Simulation summary

* Na₃Li₂ReO₆ in No. 5: DFT-PBE (remark: doubtful: it includes the strain energy of another functional's geometry) energy of mixing ΔE_mix (reference states: Na₅ReO₆ and Li₅ReO₆, both in space group C2/m) 25.99 meV per atom